formula & case & theory & remark & result \\
\hline
amorphous phase of InGaZnO$_{4}$ (3 K/ps quench) & Ga atom (bonded to 4 O; 3.39 Å from the defect) at an O vacancy (charge +2; the missing O was bonded to 2 In, 1 Ga and 1 Zn; nearest metals In at 2.4 Å, In at 2.5 Å, Zn at 2.5 Å, Ga at 2.9 Å and Ga at 3.4 Å) & HSE06 on r2SCAN geometries & such values missed their lab check; a learned potential made the glass & ⁷¹Ga C_Q 16.3 MHz \\
α-cristobalite SiO$_{2}$(101) with 4.9 Q³ silanols per nm² & aniline adsorbed, lateral cell area: 1.63 nm² & r2SCAN+rVV10 & not checked against measurements & molecular adsorption energy (negative if bound) -0.85 eV \\
slab model of the monoclinic HfO$_{2}$ (110) surface (P21/c, free-standing, 8 cation layers) & 38 Å² surface cell, 3 H$_{2}$O added to each of the top and bottom faces & r2SCAN+rVV10 & this method missed its lab check & γ$_{surf}$ (mean of both faces, relative to the crystal and free H2O at 0 K) -0.28 J/m^2; mean H$_{2}$O uptake energy per molecule, relative to the adsorbate-free film (negative if downhill) -1.717 eV \\